{"formula": "monoclinic ZrTi2SSe5", "sg": "Cm, no. 8", "xc": "optB88-vdW", "electronic density of states near the Fermi level (within about 0.4 eV) [states/eV per atom]": 0.320}
{"formula": "tetragonal ScNb2Si", "sg": "P4/mmm, no. 123", "xc": "GGA-PBEsol", "cell volume per atom [Å³ per atom]": 16.9}
{"formula": "tetragonal CuAl2AsTe2", "sg": "I-4m2, no. 119", "xc": "DD-r2SCANH", "calculated minimum direct band gap [eV]": 1.858}
{"formula": "orthorhombic K2Na2MgZn3P4", "sg": "Fmm2, no. 42", "case": "+3% uniaxial strain along [100]", "xc": "r2SCAN+D3(BJ)-ATM", "cell volume per atom [Å³ per atom]": 21.3}
{"formula": "tetragonal SrAgLiGe2", "sg": "I-4m2, no. 119", "xc": "GGA-PBEsol", "calculated band gap [eV]": 0.00}
{"formula": "trigonal YHf2N3", "sg": "P-3m1, no. 164", "case": "+2% uniaxial strain along [0001], other dimensions held", "xc": "r2SCAN+D3(BJ)-ATM", "electronic density of states near the Fermi level (within about 0.2 eV) [states/eV per atom]": 0.248, "strain energy [meV atom⁻¹]": 6.755, "uniaxial stress (+ tensile, − compressive) [GPa]": 8.597}
{"formula": "tetragonal cesium azide (CsN3)", "sg": "P4/mmm, no. 123", "xc": "GGA-PBEsol", "electron band mass [m0]": 0.55}
{"formula": "Ca2Rh6GaSnGe2", "sg": "P-6m2", "xc": "optB88-vdW", "calculated band gap [eV]": 0.00}
{"formula": "orthorhombic zirconium molybdate", "case": "+2% uniaxial strain along [001], other dimensions held", "xc": "r2SCAN meta-GGA", "mean nearest-neighbour (NN) spacing [Å]": 1.785, "minimum first-shell distance around Mo [Å]": 1.690, "largest Mo–ligand distance in the first coordination shell [Å]": 1.811}
{"formula": "rhombohedral Cs3Li3As2", "sg": "R-3m, no. 166", "xc": "r2SCAN meta-GGA", "heat of formation [eV/atom]": -0.63}
{"formula": "orthorhombic silicon carbide (SiC)", "sg": "Imm2, no. 44", "xc": "vdW-DF2", "calculated minimum direct band gap [eV]": 2.378, "lab value": "SiC (3C, F-43m): smallest direct gap = 5.8 eV (X5v-X1c critical point transition, assigned with band calculation, reflectivity)"}
{"formula": "cubic MgNbAl4", "sg": "F-43m, no. 216", "xc": "HSE06 hybrid DFT", "lowest zone-centre optic mode frequency (negative when imaginary) [cm⁻¹]": 93.86}
{"formula": "trigonal ScYN2", "sg": "P-3m1, no. 164", "xc": "PET-OMAD-S (machine-learned potential)", "cell volume per atom [Å³ per atom]": 12.7}
{"formula": "tetragonal Ti3Ru", "sg": "P4/mmm, no. 123", "xc": "GGA-PBEsol", "electronic density of states near the Fermi level (within about 0.2 eV) [states/eV per atom]": 1.263, "Fermi-surface average of vF [10⁵ m/s]": 2.849, "Drude ħω_p (rms average over x, y and z) [eV]": 4.671, "basal-plane Drude plasma energy ħω_p [eV]": 4.984, "c-axis Drude plasma frequency [eV]": 3.973, "ρ0λ averaged over transport directions [10⁻¹⁶ Ω m²]": 7.987}
{"formula": "tetragonal BeAu2GeO4", "sg": "I-4, no. 82", "xc": "DFT-LDA", "remark": "doubtful: it includes the strain energy of another functional's geometry", "heat of formation [eV/atom]": -1.18}
{"formula": "rhombohedral Sn5C3", "sg": "R3m, no. 160", "xc": "PET-OMAD-S (machine-learned potential)", "elastic constant C11 [GPa]": 138.8, "elastic constant C12 [GPa]": 67.06, "elastic constant C13 [GPa]": 21.02, "elastic constant C33 [GPa]": 105.8, "elastic constant C44 [GPa]": -8.65}